First-principles data

With DFT (r2SCAN), we obtain for Ru substituting for Al at the coincidence interface of Al-terminated θ-CuAl2(001) with Ta-terminated WC-type TaN(0001) (substituting for Al 1.1 Å from the interface plane, one solute atom per 1.08 nm², matched at 3:15 surface cells, rotated by 15°, TaN strained by 0.1% and -3.7%) (remark: not checked against measurements; an idealized interface, with no sites tried inside the TaN) a segregation energy E_seg (zero: solute substituting in bulk CuAl2, negative: bound) of -0.59 eV.

Calculations on the Pd_Cu substitution at the CSL Σ5 (310)[001] symmetric tilt boundary in θ CuAl2 (substituting for Cu on the boundary plane, one solute atom per 0.91 nm²) with DFT (r2SCAN) (remark: not checked against measurements) yield a segregation energy E_seg (zero: solute substituting in bulk CuAl2, negative: bound) of -0.06 eV.